First-principles data

[HSE06] Cu2Al2TeSe3 (C2): theoretical least direct gap = 2.09 eV
[HSE06] RbNd2AgS4 (Cmcm) (remark: 4f levels left out): theoretical least direct gap = 2.27 eV, theoretical band gap with spin-orbit coupling = 2.12 eV
[HSE06] Lu6Ge4O17 (P2/c): theoretical least direct gap = 5.38 eV
[HSE06] MgHg4Te5 (P3m1, no. 156): theoretical least direct gap = 0.29 eV, theoretical band gap with spin-orbit coupling = 0.00 eV